Simulation summary

- PbSnO3 (I4/mcm), under biaxial strain of +1.5% in the (001) plane, other dimensions fixed: rMS-RPBEl E_strained − E_unstrained 5.017 meV atom⁻¹, mean in-plane stress σ∥ (positive = tensile) 4.559 GPa
- HfTiPd2Ni2Al2 (Pmn2_1), under biaxial strain of +2% in the (001) plane, other dimensions fixed: PET-MAD-S 1.6 (machine-learned potential) E_strained − E_unstrained 10.33 meV atom⁻¹, mean in-plane stress σ∥ (positive = tensile) 5.672 GPa